Calculated properties

HoTi2Ga4 (I4/mmm, No. 139); r2SCAN meta-GGA; field gradient Vzz (Ti) -2.46 ×10²¹ V/m²; field gradient's asymmetry (Ti) 0.00; quadrupole coupling size (Ti) 14.7 MHz; highest NQR line (Ti) 3.15 MHz; field gradient Vzz (Ga) -6.55 ×10²¹ V/m²; field gradient's asymmetry (Ga) 0.38
Hf4InC3 (P63/mmc, No. 194); r2SCAN meta-GGA; mean interband ε2 from 800 to 2500 nm 23
Ca2LaRh2 (Immm, No. 71); r2SCAN meta-GGA; elastic constant (C44) 12.8 GPa; elastic constant (C55) 32.8 GPa; elastic constant (C66) 16.1 GPa
Pd8BBi2 (C2/m, No. 12); r2SCAN meta-GGA; absorption of a small sphere in water (400 to 700 nm) 19 μm²/μm³; absorption of a small sphere in water (700 to 1350 nm) 4.9 μm²/μm³
AgPd3Cl8 (C2/m); r²SCAN+rVV10; electron effective mass 2.60 electron masses
Ni2Fe3Cr(PO4)6 (R3, No. 146); r²SCAN+U shifted to the HSE06 gap; theoretical onset above band gap 0.07 eV; onset of direct absorption at 10 per μm 1.14 eV; direct absorption at 589 nm 6.2 per μm; efficiency of an ideal solar cell 0.5 μm thick by direct absorption 29.6 %
La8Sb4AsTe3 (R-3m, No. 166); r²SCAN+rVV10; interband ε2 (3 eV) 9.2; interband ε2 (5 eV) 9.2
PtInGe (R-3m); r2SCAN meta-GGA; reflectance (450 nm) 56 %; reflectance (550 nm) 50 %; reflectance (633 nm) 57 %; reflectance (650 nm) 59 %
Nb2NiGa3 (P63/mmc, No. 194); r2SCAN meta-GGA (remark: metallic, and in good metals electrons carry most of the heat); bulk over shear modulus 1.64; longitudinal sound speed 6.11 km/s; transverse sound speed 3.55 km/s; mean sound speed 3.94 km/s; Debye temperature 480 K; minimum lattice thermal conductivity 1.2 W/(m K)
CaMn2O4 (P21/m); r²SCAN+U; electron mass (at 21° from [101]) 0.83 m_e; electron mass (at 10° from [10−1]) 9.3 m_e; electron mass (along b) 15 m_e
Cs2Mn(SO4)F3 (P21/c); r²SCAN+U; bulk modulus 29 GPa
Mg2V3O8 (C2/m, No. 12); r²SCAN+U; shear modulus 56.7 GPa; Young's modulus 151 GPa; Poisson ratio 0.33; density 4.01 g/cm³; hydrostatic bulk modulus 145 GPa; universal anisotropy index 2.3
CsRbIn2Br8 (I-4); r²SCAN+rVV10; electrons per atom (filled shells, In 5p) 1.4; electrons per atom (filled shells, Br 4p) 5.5; band centre from the valence band top (filled shells, Br 4p) -1.01 eV
RbTaMoO6 (Imma); r2SCAN meta-GGA; quadrupole coupling size (Ta) 1013 MHz; highest NQR line (Ta) 210 MHz; field gradient Vzz (Mo) 5.43 ×10²¹ V/m²; field gradient's asymmetry (Mo) 0.45; quadrupole coupling size (Mo) 2.89 MHz; highest NQR line (Mo) 0.836 MHz
Np2O2Cl4F (C2/m, No. 12), 237Np Mössbauer resonance; r2SCAN meta-GGA; mean isomer shift against NpAl2 -15 mm/s
HfGa2Al8 (Immm, No. 71); r2SCAN meta-GGA; quadrupole coupling size (Ga) 32.3 MHz; highest NQR line (Ga) 16.3 MHz
Nb3Rh2Pt3 (Pmmm, No. 47); r2SCAN meta-GGA; field gradient Vzz (Rh) -3.04 ×10²¹ V/m²; field gradient's asymmetry (Rh) 0.90
NaErMgCl6 (P-31c, No. 163); r²SCAN+rVV10 shifted to the HSE06 gap (remark: 4f levels left out); onset of direct absorption at 1 per μm 6.76 eV; theoretical onset above band gap 0.13 eV; onset of direct absorption at 10 per μm 6.98 eV; direct absorption at 589 nm 0.00 per μm; efficiency of an ideal solar cell 0.5 μm thick by direct absorption 0.0 %
BaRhCuSb2 (P4/nmm), 121Sb Mössbauer spectrum; r2SCAN meta-GGA; mean isomer shift against InSb 0.33 mm/s
PdAuAl (P-1); r2SCAN meta-GGA; electrons per atom (filled shells, Pd 4d) 9.4; band centre from the Fermi level (filled shells, Pd 4d) -3.24 eV; electrons per atom (filled shells, Au 5d) 9.6; band centre from the Fermi level (filled shells, Au 5d) -5.28 eV; electrons per atom (filled shells, Al 3p) 2.2; band centre from the Fermi level (filled shells, Al 3p) -4.30 eV
Ni2RhZn4 (I4/mmm, No. 139); r2SCAN meta-GGA; states at the Fermi level per eV per atom of its element (Ni 3d) 0.51; states at the Fermi level per eV per atom of its element (Rh 4d) 0.26; states at the Fermi level per eV per atom of its element (Zn 3d) 0.010
Zr2MoO4(PO4)2 (zirconium molybdate phosphate) (Pbcn, No. 60); r2SCAN meta-GGA; nearest neighbours (P–O) 1.53 Å; nearest neighbours (Mo–O) 1.76 Å; nearest neighbours (Zr–O) 2.03 Å
Rb2KNpS4 (P2/m); r²SCAN+rVV10; electron mass (along b) 3.2 m_e; electron mass (along [10−1]) 6.4 m_e; electron mass (at 3° from [101]) 45 m_e
NH4MnPO4·H2O (Pmn21, No. 31); r²SCAN+U+rVV10; electron mass within layers 0.48 m_e; electron density of states mass 0.47 m_e; effective density of conduction states at 300 K 8.2e+18 per cm³; distance to the next conduction band of its spin 1.27 eV; hole mass 8.0 m_e; hole mass within layers 5.4 m_e